rev-vdW-DF2 predicts that TaBr5 on TaSi2(10-12) with Si termination and an H precoverage of 13.8 per nm² (lateral cell area: 1.53 nm²) (remark: it may split as it lands) has a longest Ta–Br bond in the adsorbed species of 2.50 Å.